First-principles data

We ran PET-OMat-S (machine-learned potential) on In2Ga2As3P in Pm, monoclinic and found that its energy of mixing from InGaP2 and InGaAs2 in the Pmc21 structure is 0.484 meV/atom.

When InGaAsP in Pmc21, orthorhombic is calculated with PET-OMat-S (machine-learned potential), the energy of mixing from InGaP2 and InGaAs2 in the Pmc21 structure is -4.044 meV/atom.